Calculated properties

We ran HSE06 hybrid DFT on Si on C's site next to Ti on Si's site in 4H-SiC in P63mc (4H polytype, charge +1, spin 1/2, on the quasi-cubic site of C and the quasi-cubic site of Si, about C3v symmetry, nucleus: C with 4 Si at 1.88 to 1.89 Å, 3.31 Å from the atom with the most spin, mean of 3 alike) and found that its isotropic ¹³C hyperfine coupling a is 7.86 MHz, its axial ¹³C hyperfine coupling b (A∥ = a + 2b) is 2.82 MHz, its net spin on the atom (in its Voronoi cell) is 0.026 electrons, its net s spin on the atom (in its PAW sphere) is 0.002 electrons and its net p spin on the atom (in its PAW sphere) is 0.015 electrons.
When the boron–oxygen complex (B_C–O_C) in diamond (carbon) (charge -2, spin 1/2, about C1 symmetry, nucleus: C with 3 C at 1.47 to 1.49 Å, with the most spin) is calculated with PBEsol on HSE06 geometries, the isotropic ¹³C hyperfine coupling a is 123 MHz, the axial ¹³C hyperfine coupling b (A∥ = a + 2b) is 48.6 MHz and the net spin on the atom (in its Voronoi cell) is 0.408 electrons.